{"compound": "Nb2CN", "space_group": "P-3m1", "system": "-1% isotropic strain within the (0001) plane", "method": "PET-OMat-S (machine-learned potential)", "lowest optical phonon at the zone centre (negative if imaginary) [cm⁻¹]": 170.4}